DFT results

compound	case	theory	remark	result
N-terminated ε-TaN(10-11) with one Ta atom 3.3 Å below the surface replaced by Ag	-	BEEF-vdW on rescaled rev-vdW-DF2 geometries	the same calculation in rev-vdW-DF2 missed its lab check on pure metals	energy to replace one tantalum atom with silver using the elemental solids as reservoirs 4.70 eV
Pd_Ti defect 4.0 Å beneath the Al-terminated (110) surface of Al3Ti	-	r²SCAN+rVV10 on rescaled rev-vdW-DF2 geometries	the same calculation in rev-vdW-DF2 missed its lab check on pure metals	energy to replace one titanium atom with palladium using the elemental solids as reservoirs 0.04 eV
one substitutional Rh at a first-layer Si site on Si/Ti-terminated TiSi2(131) (C54 structure)	axes a < b < c	BEEF-vdW on rescaled rev-vdW-DF2 geometries	the same calculation in rev-vdW-DF2 missed its lab check on pure metals	energy to replace one silicon atom with rhodium using the elemental solids as reservoirs 0.31 eV; energy change on moving the impurity to this site from an equivalent site 4.6 Å below the surface -0.69 eV
Pd-substituted ScSi(010) (Sc-terminated, one Sc → Pd, site depth 4.8 Å)	axes c < a < b	BEEF-vdW on rescaled rev-vdW-DF2 geometries	the same calculation in rev-vdW-DF2 missed its lab check on pure metals	energy to replace one scandium atom with palladium using the elemental solids as reservoirs 1.41 eV
substitutional rhenium on an ruthenium site in a-Ru50Zr50	mean over sites	r²SCAN	not checked against measurements; a learned potential made the glass	substitutional formation energy referenced to bulk Re and bulk Ru 0.99 eV
single Zr impurity on a lattice site in the uppermost plane of the stepped (321) surface of Mo	-	rev-vdW-DF2	this method missed its lab check on pure metals	energy to replace one molybdenum atom with zirconium using the elemental solids as reservoirs -1.12 eV; energy change on moving the impurity to this site from an equivalent site 4.0 Å below the surface -0.91 eV
Ir_Pd in Pd(111) (site depth 4.5 Å)	-	r²SCAN+rVV10 on rescaled rev-vdW-DF2 geometries	the same calculation in rev-vdW-DF2 missed its lab check on pure metals	energy to replace one palladium atom with iridium using the elemental solids as reservoirs 0.41 eV
Si/Ti-terminated Ti5Si3(0001) with one Ti atom 1.1 Å below the surface replaced by S	S relaxes off the site	r²SCAN+rVV10 on rescaled rev-vdW-DF2 geometries	the same calculation in rev-vdW-DF2 missed its lab check on pure metals; the slab may have a lower magnetic state; metastable, as the impurity lies over 1 eV lower away from the site	S-for-Ti substitutional energy with μ(S) = E(H2S, gas) − E(H2, gas) and μ(Ti) = E(solid Ti) per atom 2.74 eV; energy change on moving the impurity to this site from an equivalent site 3.8 Å below the surface -0.01 eV